Calculated properties

diamond (carbon), Mg-B pair (Mg_C–B_C), defect charge -1, point group C3v | r²SCAN | interatomic distance d_B–C from the defect B, averaged over 3 adjacent C atoms: 1.512 angstrom | net μ_spin: 0 μB